DFT results

compound, symmetry, system, method, remark, result, experiment
sodium neodymium selenide (NaNd5Se8), "I-4, no. 82", (1 1 2)-oriented surface, r2SCAN+rVV10, -, surface energy σ 0.81 J/m2, -
intermetallic TbPt2Be2, "P4/nmm, no. 129", -, DFT-r2SCAN, -, elastic shear modulus 31 GPa; Young's modulus (Y) 87 GPa, -
lanthanum iridium germanide (La2IrGe2), "C2/m, no. 12", -, DFT-r2SCAN, -, volume per atom 23.9 Å3/atom, -
inverse perovskite Sr3SnO, -, -, HSEsol, -, calculated Eg 0.08 eV, -
Ba3As2P, "P-62m, no. 189", -, DFT-HSE06, -, ΔEf -1.21 eV per atom, -
zirconium nickel oxide (Zr3NiO), "Cmcm, no. 63", -, DFT-r2SCAN, -, volume per atom 16.0 Å3/atom, -
intermetallic Hf2Mn3Ir, "P6_3/mmc, no. 194", -, DFT-r2SCAN, -, bulk modulus B0 130 GPa, -
wurtzite CdS, P63mc, -, r2SCAN+rVV10, -, theoretical density 4.79 g/cm³; energy relative to competing phases -395 meV per atom; cohesive energy of the solid 2.99 eV per atom, "density = 4.82 g/cm³ (hexagonal, 298 K), cohesive energy = 128 kcal/mol"
samarium copper sulfide (Sm2CuS), "Cmcm, no. 63", -, DFT-r2SCAN, -, volume per atom 23.0 Å3/atom, -
MgSn(BO3)2, R-3, -, r2SCAN+rVV10, -, theoretical density 4.56 g/cm³; energy relative to competing phases -30 meV per atom; cohesive energy of the solid 6.07 eV per atom, -
MgCu2-type YNi2(2 1 0), -, NSP calculation, DFT-r2SCAN, -, surface energy σ 1.68 J/m2, -
aluminum germanide (Al5Ge), "Cmmm, no. 65", interstitial H, DFT-r2SCAN, sensitive to the k-mesh, H binding energy (one added atom) -0.78 eV, -
B2 ZrCo, Pm-3m, (110) surface, RPBE, "on (110), next to Co and Zr", "final-state energy EFS for CH4 dissociation (adjacent fragments, RPBE) -0.30 eV", -
La2HfO5, Pnma, -, DFT-r2SCAN, -, degree of elongation of the equilibrium particle shape 1.1; flatness of the Wulff construction 1.07; area fraction of the dominant facet family in the Wulff shape 46 %; weighted surface energy of the Wulff shape 0.934 J/m2; formation energy of a 5 nm nanoparticle -3.638 eV per atom; equilibrium morphology sphericity 0.89, -
lanthanum platinum iodide (LaPtI), "P-3m1, no. 164", NSP calculation, DFT-r2SCAN, -, ΔEf -1.49 eV per atom, -
scandium chromium germanide (ScCr6Ge6), "Amm2, no. 38", -, DFT-r2SCAN, -, bulk modulus B0 90 GPa, -
intermetallic W2CuAl5, "P4/mmm, no. 123", -, r2SCAN+rVV10, -, bulk modulus B0 171 GPa, -
Sr4Ga6O12Te, "I-43m, no. 217", -, DFT-HSE06, -, calculated minimum vertical gap between the valence and conduction bands 3.15 eV; bandgap calculated with spin–orbit coupling (SOC) 2.96 eV, -
silver gold aluminum oxide (Ag7AuAl8O16), "P-6m2, no. 187", -, DFT-HSE06, -, volume per atom 11.1 Å3/atom, -
Hg2CdSe2S, "P3m1, no. 156", -, "derived from HSE06, and from the study of doping limits (r2SCAN+rVV10, against HSE06's band edges)", -, Fermi energy range ΔEF between the two doping limits 1.24 eV, -
zinc manganese sulfide (Zn3MnS4), "P3m1, no. 156", -, r2SCAN+rVV10, -, flatness of the Wulff construction 1; weighted surface energy of the Wulff shape 0.77 J/m2, -
tantalum selenide (TaSe), "R-3m, no. 166", -, r2SCAN+rVV10, -, degree of elongation of the equilibrium particle shape 1; flatness of the Wulff construction 4.13; area fraction of the dominant facet family in the Wulff shape 69 %; weighted surface energy of the Wulff shape 0.43 J/m2; formation energy of a 5 nm nanoparticle -0.587 eV per atom; equilibrium morphology sphericity 0.67, -
Ti10Ga3Sb3, P-62m, -, DFT-r2SCAN, -, elastic shear modulus 63 GPa; Young's modulus (Y) 162 GPa, -
TiPd5Si, P4/mmm, -, DFT-r2SCAN, the magnetic order is undecided, maximum local magnetic moment 0.18 Bohr magnetons; magnetization 0.00 T; spin polarization ratio at the Fermi energy (absolute value) 0.00 %; E(lowest non-FM order) − E(FM) 0.0 meV per magnetic atom, -
ordered ZnSe0.5S0.5, "I-42d, no. 122", -, DFT-HSE06, -, calculated minimum vertical gap between the valence and conduction bands 2.84 eV; bandgap calculated with spin–orbit coupling (SOC) 2.76 eV, -
Cu2AlSe3, Cc, -, r2SCAN+rVV10, -, degree of elongation of the equilibrium particle shape 1.07; flatness of the Wulff construction 1.008; weighted surface energy of the Wulff shape 0.64 J/m2; formation energy of a 5 nm nanoparticle -0.450 eV per atom; equilibrium morphology sphericity 0.94, -
intermetallic TaNb2Au(0 1 0), "Cmmm, no. 65", -, DFT-r2SCAN, -, surface energy σ 2.15 J/m2, -
Zn4Sn3RuP16O48, "P1, no. 1", -, DFT-r2SCAN, -, net magnetic moment μ 0.00 μB per atom, -
VMo2O6, P42/mnm, -, r2SCAN+rVV10, -, bulk modulus B0 271 GPa, -
NdB, Cmcm, -, r2SCAN+D4, -, bulk modulus B0 60 GPa, -
aluminum silicide (Al5Si), "Cmmm, no. 65", -, DFT-r2SCAN, -, bulk modulus B0 92 GPa, -
niobium carbide (Nb2C), "Pnma, no. 62", (2 0 1)-oriented surface, DFT-r2SCAN, -, workfunction 3.84 eV, -